## Ba1 S4 Sn1 Sr1 [P2_1/m]
PET-MAD-S 1.6 (machine-learned potential) results
remark: without LO-TO splitting
ω_max(Γ): 384 cm-1

## Mg1 Sn1 Zn1 [P6_3/mmc]
DFT-LDA results
density of states within about 0.2 eV of the Fermi energy: 0.317 states/eV per atom

## Al1 Ni5 Se2 [I4/mmm]
rev-vdW-DF2 results
density of states within about 0.2 eV of the Fermi energy: 0.569 states/eV per atom

## Au1 F6 Rb1 [R-3], (0001) biaxial strain, ε = +1%
SevenNet-0 (machine-learned potential) results
strain-induced change in total energy: 0.308 meV atom⁻¹
average in-plane normal stress (+ tensile, − compressive): 0.264 GPa

## RhAg7 [Fm-3m]
hybrid DFT (HSE06) results
density of states within about 0.4 eV of the Fermi energy: 0.302 states/eV per atom
shear modulus (VRH average): 31.79 GPa
Hill-averaged Young's modulus: 86.59 GPa
C11: 159.0 GPa
C12: 61.12 GPa
C13: 93.19 GPa

## Al3 Mg1 Sr1 [I-4m2]
hybrid DFT (HSE06) results
density of states within about 0.2 eV of the Fermi energy: 0.225 states/eV per atom
shear modulus (VRH average): 39.33 GPa
Hill-averaged Young's modulus: 93.75 GPa
C11: 86.33 GPa
C12: 32.18 GPa
C13: 27.50 GPa

## B1 Ni2 Rh4 Ti2 [I4/mmm]
DFT (r2SCAN) results
a: 5.547 Å
c-axis length: 7.374 Å
D_calc: 9.302 g/cm^3
average distance from each atom to its closest neighbor: 2.136 Å
shortest Ti–neighbor distance in the first coordination shell: 2.692 Å
maximum first-shell bond length around titanium: 2.775 Å

## Bi2 O4 Sr1 [C2/m], biaxially strained by -3% in the (100) plane, cell otherwise fixed
BLYP+D3 results
remark: doubtful
CBM effective mass: 0.46 mₑ

## Ag1 F6 Tc1 [R-3]
DFT-LDA results
remark: doubtful: the average over energy may be far from the value at the Fermi level itself, and can even change the other way
density of states within about 0.2 eV of the Fermi energy: 1.661 states/eV per atom

## Cu1 Ga1 Te2 [P-4m2]
DFT (r2SCAN) results
median photon energy hν for optical transitions: 3.273 eV

## HfRhPtZn [I-4m2]
DFT (r2SCAN) results
E_form: -0.96 eV atom⁻¹

## C4H7I2NS2 [Cc], at a pressure of 10 GPa
HISS results
computed minimum direct band gap: 3.478 eV
directionally averaged hole effective mass (harmonic mean): 1.534 mₑ

## Au7 Ga2 In2 [C2/m]
hybrid DFT (HSE06) results
average volume per atom: 20.0 Å^3/atom

## K1 O6 Pb1 Ta2 [Fm-3m]
rSCAN results
density of states within about 0.2 eV of the Fermi energy: 0.243 states/eV per atom

## Mn1 P2 W1 [P6_3/mmc]
DFT (PBEsol) results
D_calc: 9.472 g/cm^3
average distance from each atom to its closest neighbor: 2.334 Å
a: 3.209 Å
c-axis length: 11.82 Å
average distance from the P site to its 6 nearest neighbors: 2.372 Å

## Mo13 Nb3 [Amm2], (001) biaxial strain, ε = -0.8%
DFT (PBEsol) results
density of states within about 0.4 eV of the Fermi energy: 0.557 states/eV per atom
strain-induced change in total energy: 2.524 meV atom⁻¹
average in-plane normal stress (+ tensile, − compressive): -3.140 GPa